Q: What does r²SCAN give for Cd2MgSeSTe in Cm ((001)-plane biaxial strain: +1%)?
A: The elastic strain energy is 1.003 meV per atom and the mean in-plane stress σ∥ (positive = tensile) is 0.558 GPa.

Task: estimate the TM result for Mg2PN3 in Cmc2_1 ((100)-plane biaxial strain: +2%).
Answer: elastic strain energy 7.241 meV per atom and mean in-plane stress σ∥ (positive = tensile) 5.592 GPa

Task: estimate the SevenNet-l3i5 (machine-learned potential) result for CoWZrSi2 in I-4m2 ((110)-plane biaxial strain: +3%, cell clamped out of plane).
Answer: elastic strain energy 33.12 meV per atom and mean in-plane stress σ∥ (positive = tensile) 10.57 GPa

Q: What does HSE06 give for MnCo2Sn in Fm-3m (+1.5% uniaxial strain along [110]) (remark: doubtful)?
A: The elastic strain energy is 1.998 meV per atom and the uniaxial stress (tension positive) is 2.670 GPa.

Q: What does rVV10 give for Sn3S5Se in P31m ((0001)-plane biaxial strain: -1.5%)?
A: The elastic strain energy is 4.430 meV per atom and the mean in-plane stress σ∥ (positive = tensile) is -2.007 GPa.

Task: estimate the r2SCAN+SOC result for Zn2La2PSbO2 in P4mm (uniaxial strain ∥ [100]: +3%).
Answer: elastic strain energy 7.422 meV per atom and uniaxial stress (tension positive) 3.894 GPa

Task: estimate the PET-OMAD-S (machine-learned potential) result for 3R-AlAgO2 ((10-10)-plane biaxial strain: +2.4%).
Answer: elastic strain energy 15.17 meV per atom and mean in-plane stress σ∥ (positive = tensile) 8.701 GPa

Task: estimate the HSE06 result for tau-MnAl in P4/mmm (-2.4% biaxial strain in the (110) plane, other dimensions held) (remark: doubtful).
Answer: elastic strain energy 13.18 meV per atom and mean in-plane stress σ∥ (positive = tensile) -5.902 GPa